Computed values

We ran r²SCAN+rVV10 on a free-standing (110) film of 6 cation layers cut from tetragonal (P42/nmc) HfO2 (indexed on a 3.6 × 3.6 × 5.2 Å cell, at +3% biaxial strain, bare, held to its symmetry) (remark: not checked against measurements; keeps its phase only while its symmetry is held) and found that its effective coordination number in cation layer 1 from the surface, averaged over both faces is 5.0, its effective coordination number in cation layer 2 from the surface, averaged over both faces is 5.9 and its effective coordination number in cation layer 3 from the surface, averaged over both faces is 5.9.
We ran r²SCAN+rVV10 on a free-standing (001) slab of tetragonal (P42/nmc) Hf0.5Zr0.5O2 with 8 cation layers (indexed on a 3.6 × 3.6 × 5.2 Å cell, Hf and Zr in alternate planes, with 2 × (O replaced by 2 F) on each face per 26 Å² cell) (remark: not checked against measurements; the film left that phase as it relaxed, and what it became depends on the search) and found that its effective coordination number in cation layer 1 from the surface, averaged over both faces is 7.65, its effective coordination number in cation layer 2 from the surface, averaged over both faces is 6.75, its effective coordination number in cation layer 3 from the surface, averaged over both faces is 7.25 and its effective coordination number in cation layer 4 from the surface, averaged over both faces is 7.1.
We ran r²SCAN+rVV10 on a free-standing (001) film of 6 cation layers cut from polar orthorhombic (Pca21) ZrO2 (polar axis c, with 1 NH3 taken up on each face per 27 Å² cell, faces named by its polarization as cut) (remark: not checked against measurements; the film left that phase as it relaxed, and what it became depends on the search) and found that its ECoN in cation layer 1 (numbered from the positive face of the polarization) is 5.9, its ECoN in cation layer 2 (numbered from the positive face of the polarization) is 6.7, its ECoN in cation layer 3 (numbered from the positive face of the polarization) is 6.8, its ECoN in cation layer 4 (numbered from the positive face of the polarization) is 6.8, its ECoN in cation layer 5 (numbered from the positive face of the polarization) is 6.7 and its ECoN in cation layer 6 (numbered from the positive face of the polarization) is 5.9.